DFT results

The (110) surface of δ-H₄NBr (8.4 Å thick) was studied in PBE+D3, where its E_vac − E_VBM equals 5.43 eV.
The (010) surface of SnGeN2 (Ima2) (3.8 Å film) was studied in SCAN, where its E_vac − E_VBM equals 5.18 eV.
Within PET-OMat-S (machine-learned potential), the (112̄0) surface of CdZnS₂ (P3m1) (5.9 Å thick) is found to have a surface energy γ of 0.32 J/m^2.
Within PBE+D3(BJ), the (112̄0) surface of In₂NP (P3m1) (7.8 Å thick) is found to have an E_vac − E_VBM of 5.27 eV.
Within r2SCAN meta-GGA, the (112̄0) surface of MgZnSe₂ (R3m) (4.0 Å thick) is found to have an EA of 3.01 eV.
Within DFT (PBE), hexagonal zinc telluride (P6₃mc) is found to have a heat of formation of -0.46 eV per atom. Measurements on ZnTe (F-43m) find a formation enthalpy of -117.6 kJ/mol.
Within DFT (PBEsol), a slab model of the (010) surface of LaPt₂GeSi (thickness ≈ 11 Å, indexed as {100} in the underlying tetragonal cell) is found to have a lattice parameter a of 4.323 Å, a lattice constant b of 9.872 Å, an average nearest-neighbor distance ⟨d_NN⟩ of 2.572 Å and a z_max − z_min of the atomic positions of 9.209 Å.
WMoS₂Te₂ (Pm) was studied in DFT-LDA, where its calculated band gap equals 0.00 eV.